Calculated properties

When F-43m AlAs containing 6.8×10²⁰ cm⁻³ of Sn_Al defects (3.12% of Al sites) (periodic neutral impurities, r2SCAN lattice of the undoped host, spin-orbit coupling neglected) is calculated with TASK on r2SCAN geometries (remark: not checked against measurements; dopant states pin the Fermi level, so the carrier count is an estimate), the rigid-band Fermi level above the CBM of the pristine host at the same electron density is 0.104 eV and the D(E_F) for rigid bands of the pure host at matched electron density is 1.4e+21 per eV per cm³.

We ran r²SCAN on cubic SrTiO3 (Pm-3m) with Cl on 1.23% of the O sites (6.2×10²⁰ cm⁻³) (periodic array of neutral dopants, at the undoped r2SCAN lattice, no spin-orbit coupling) (remark: not checked against measurements; forms that distort the whole host were lower) and found that its Fermi level position above the CBM (pristine host, same electron density, compensating jellium) is 0.112 eV.

We ran HSE06 on r2SCAN geometries on Zn2SnO4 (P4122) with 6.25% of the Zn sites occupied by Ti (1.5×10²¹ cm⁻³) (periodically repeated neutral dopants, site with 6 O neighbors and point symmetry 2, r2SCAN lattice constants of the pristine host, no SOC) (remark: not checked against measurements) and found that its rigid-band Fermi level above the CBM of the pristine host at the same electron density is 1.385 eV and its D(E_F) for rigid bands of the pure host at matched electron density is 2.2e+21 per eV per cm³.

We ran TASK on r2SCAN geometries on F-43m AlP containing 7.6×10²⁰ cm⁻³ of Te_P defects (3.12% of P sites) (periodic neutral impurities, r2SCAN lattice of the undoped host, spin-orbit coupling neglected) (remark: not checked against measurements) and found that its rigid-band Fermi level above the CBM of the pristine host at the same electron density is 0.370 eV and its D(E_F) for rigid bands of the pure host at matched electron density is 3.5e+21 per eV per cm³.